Simulation summary

When an Au substitutional on Zr in monoclinic ZrO$_{2}$ (charge 0, spin 1/2, about C1 symmetry, nucleus: O with 3 Zr at 2.08 to 2.18 Å, 2.71 Å from the atom with the most spin) is calculated with DD-PBE0 on HSE06 geometries (remark: this charge is never the stable one), the isotropic ¹⁷O hyperfine coupling a is -2.86 MHz, the axial ¹⁷O hyperfine coupling b (A∥ = a + 2b) is -3.96 MHz, the quadrupole coupling eQVzz/h of ¹⁷O is 1.01 MHz and the net spin on the atom (in its Voronoi cell) is 0.021 electrons.
When a Ba substitutional on Hf next to a W substitutional on Hf in m-HfO$_{2}$ (charge +1, spin 1/2, about C1 symmetry, nucleus: O with 1 O at 2.03 Å and 4 Hf at 2.15 to 2.79 Å, with the most spin) is calculated with DD-PBE0 on HSE06 geometries (remark: a lower, rearranged state exists), the isotropic ¹⁷O hyperfine coupling a is -76.6 MHz, the axial ¹⁷O hyperfine coupling b (A∥ = a + 2b) is -89.2 MHz, the quadrupole coupling eQVzz/h of ¹⁷O is -7.47 MHz and the net spin on the atom (in its Voronoi cell) is 0.540 electrons.